Calculated properties

- Li2SnGeSe2S2 (Fmm2): hybrid DFT (HSE06) theoretical band gap E_g 2.1 eV
- Cu3 S4 Sb1 (#215), uniaxial [111] strain of -1.2%: r2SCAN+rVV10 theoretical band gap E_g 0.0 eV [expt.: unstrained Cu3 S4 Sb1 (famatinite, I-42m): band gap 0.74 eV (298 K)]
- Al1 In1 O6 Y2 (#14): r2SCAN0+SOC theoretical band gap E_g 7.1 eV
- Fe2 O6 Sb1 Sc1 (#146), fixed ScSbNi2O6 cell: hybrid DFT (HSE06) theoretical band gap E_g 0.0 eV